DFT results

InAlN2 (Pmc21) by DFT-r2SCAN -> single-axis rms displacement u<sub>rms</sub> (In, 298 K) 0.064 Å, single-axis rms displacement u<sub>rms</sub> (Al, 298 K) 0.061 Å, single-axis rms displacement u<sub>rms</sub> (N, 298 K) 0.066 Å
Pb<sub>2</sub>(BO<sub>3</sub>)F (P6<sub>3</sub>/m, #176) by DFT-r2SCAN -> single-axis rms displacement u<sub>rms</sub> (Pb, 298 K) 0.110 Å, single-axis rms displacement u<sub>rms</sub> (B, 298 K) 0.104 Å, single-axis rms displacement u<sub>rms</sub> (O, 298 K) 0.126 Å, single-axis rms displacement u<sub>rms</sub> (F, 298 K) 0.169 Å
LaRu<sub>2</sub>Ge<sub>2</sub> (I4/mmm, #139) by DFT-r2SCAN -> single-axis rms displacement u<sub>rms</sub> (La, 298 K) 0.083 Å, single-axis rms displacement u<sub>rms</sub> (Ru, 298 K) 0.067 Å, single-axis rms displacement u<sub>rms</sub> (Ge, 298 K) 0.071 Å
Rh<sub>2</sub>Al<sub>5</sub> (P6<sub>3</sub>/mmc, #194) by DFT-r2SCAN -> single-axis rms displacement u<sub>rms</sub> (Rh, 298 K) 0.062 Å, single-axis rms displacement u<sub>rms</sub> (Al, 298 K) 0.082 Å
α-cristobalite BeF2 (P41212) by DFT-r2SCAN -> single-axis rms displacement u<sub>rms</sub> (Be, 298 K) 0.121 Å, single-axis rms displacement u<sub>rms</sub> (F, 298 K) 0.157 Å
H<sub>3</sub>O<sub>2</sub> (C2/c, #15) by r²SCAN+rVV10 -> single-axis rms displacement u<sub>rms</sub> (H, 298 K) 0.222 Å, single-axis rms displacement u<sub>rms</sub> (O, 298 K) 0.199 Å
calcium-ferrite-type CaGa<sub>2</sub>O<sub>4</sub> by DFT-r2SCAN -> single-axis rms displacement u<sub>rms</sub> (Ca, 298 K) 0.067 Å, single-axis rms displacement u<sub>rms</sub> (Ga, 298 K) 0.059 Å, single-axis rms displacement u<sub>rms</sub> (O, 298 K) 0.066 Å
Al<sub>4</sub>(P<sub>2</sub>S<sub>6</sub>)<sub>3</sub> (C2, #5) by r²SCAN+rVV10 -> single-axis rms displacement u<sub>rms</sub> (Al, 298 K) 0.103 Å, single-axis rms displacement u<sub>rms</sub> (P, 298 K) 0.092 Å, single-axis rms displacement u<sub>rms</sub> (S, 298 K) 0.105 Å
Na<sub>5</sub>AmO<sub>6</sub> (C2/m, #12) by DFT-r2SCAN -> single-axis rms displacement u<sub>rms</sub> (Na, 298 K) 0.123 Å, single-axis rms displacement u<sub>rms</sub> (Am, 298 K) 0.066 Å, single-axis rms displacement u<sub>rms</sub> (O, 298 K) 0.089 Å
indium(II) oxide (I4/mmm, #139) by DFT-r2SCAN -> single-axis rms displacement u<sub>rms</sub> (In, 298 K) 0.087 Å, single-axis rms displacement u<sub>rms</sub> (O, 298 K) 0.095 Å
MgNiO<sub>2</sub> (P4/mmm, #123) by r²SCAN+U -> single-axis rms displacement u<sub>rms</sub> (Mg, 298 K) 0.063 Å, single-axis rms displacement u<sub>rms</sub> (Ni, 298 K) 0.058 Å, single-axis rms displacement u<sub>rms</sub> (O, 298 K) 0.064 Å
La2(SeO3)3 (Pnma) by DFT-r2SCAN -> single-axis rms displacement u<sub>rms</sub> (La, 298 K) 0.087 Å, single-axis rms displacement u<sub>rms</sub> (Se, 298 K) 0.091 Å, single-axis rms displacement u<sub>rms</sub> (O, 298 K) 0.117 Å
TlBi<sub>3</sub>F<sub>10</sub> (Fm-3m, #225) by DFT-r2SCAN -> single-axis rms displacement u<sub>rms</sub> (Tl, 298 K) 0.166 Å, single-axis rms displacement u<sub>rms</sub> (Bi, 298 K) 0.085 Å, single-axis rms displacement u<sub>rms</sub> (F, 298 K) 0.130 Å
calcium pyroantimonate (Fd-3m, #227) by DFT-r2SCAN -> single-axis rms displacement u<sub>rms</sub> (Ca, 298 K) 0.078 Å, single-axis rms displacement u<sub>rms</sub> (Sb, 298 K) 0.049 Å, single-axis rms displacement u<sub>rms</sub> (O, 298 K) 0.074 Å
NaNd<sub>2</sub>RuO<sub>6</sub> (P2<sub>1</sub>/c, #14) by DFT-r2SCAN -> single-axis rms displacement u<sub>rms</sub> (Na, 298 K) 0.085 Å, single-axis rms displacement u<sub>rms</sub> (Nd, 298 K) 0.075 Å, single-axis rms displacement u<sub>rms</sub> (Ru, 298 K) 0.060 Å, single-axis rms displacement u<sub>rms</sub> (O, 298 K) 0.086 Å
C4H8Cl2NpO3 (C2/c) by r²SCAN+rVV10 -> single-axis rms displacement u<sub>rms</sub> (Np, 298 K) 0.129 Å, single-axis rms displacement u<sub>rms</sub> (H, 298 K) 0.263 Å, single-axis rms displacement u<sub>rms</sub> (C, 298 K) 0.184 Å, single-axis rms displacement u<sub>rms</sub> (O, 298 K) 0.162 Å, single-axis rms displacement u<sub>rms</sub> (Cl, 298 K) 0.182 Å